Computed values

Compound  System  Method  Remark  Result
β-Si<sub>3</sub>N<sub>4</sub>(0001) carrying 6.0 Si–H/nm² and 6.0 NH/nm²  one impact of a neutral 50 eV Ar atom, perpendicular impact on a slab at 0 K, lateral offsets of 0.10 Å from H lying 0.6 Å above the uppermost host atom and 0.53 Å from N lying 0.2 Å below it, depth positive below that atom  r2SCAN molecular dynamics  one trajectory, not a mean  instantaneous separation r between the projectile and its nearest neighbour at 0.8 fs 2.94 Å; instantaneous separation r between the projectile and its nearest neighbour at 5 fs 2.29 Å; instantaneous separation r between the projectile and its nearest neighbour at 9.2 fs 1.68 Å; instantaneous separation r between the projectile and its nearest neighbour at 13.4 fs 1.29 Å; instantaneous separation r between the projectile and its nearest neighbour at 16.6 fs 1.50 Å; instantaneous separation r between the projectile and its nearest neighbour at 18.1 fs 1.63 Å
initially bare Si(100), with buckled dimers (p(2×2)), after adding 13.5 F per nm²  one impact of a neutral 15 eV Ar atom, incident along the normal, aimed at a point 0.1 Å from the highest Si atom, on a line that passes 1.30 Å from F 0.8 Å above the top and 1.50 Å from F 0.6 Å above the top, slab at 0 K, depths below the host's highest atom, negative above it  r2SCAN molecular dynamics  one trajectory, not a mean  instantaneous separation r between the projectile and its nearest neighbour at 1.3 fs 3.25 Å; instantaneous separation r between the projectile and its nearest neighbour at 8.9 fs 2.67 Å; instantaneous separation r between the projectile and its nearest neighbour at 16.6 fs 2.17 Å; instantaneous separation r between the projectile and its nearest neighbour at 26.3 fs 1.84 Å; instantaneous separation r between the projectile and its nearest neighbour at 30.1 fs 1.72 Å; instantaneous separation r between the projectile and its nearest neighbour at 52.3 fs 2.46 Å
bare Mo(110)  one impact of a neutral 25 eV Xe atom, incident along the normal, on a line that passes 0.87 Å from Mo at the top and 0.84 Å from Mo 2.1 Å below the top, slab at 0 K, depths below the host's highest atom, negative above it  r2SCAN molecular dynamics  one trajectory, not a mean  instantaneous separation r between the projectile and its nearest neighbour at 60.9 fs 2.07 Å; instantaneous separation r between the projectile and its nearest neighbour at 104.4 fs 2.50 Å; instantaneous separation r between the projectile and its nearest neighbour at 187.6 fs 3.06 Å; instantaneous separation r between the projectile and its nearest neighbour at 271.6 fs 3.30 Å; instantaneous separation r between the projectile and its nearest neighbour at 349.6 fs 3.98 Å; instantaneous separation r between the projectile and its nearest neighbour at 421.6 fs 4.98 Å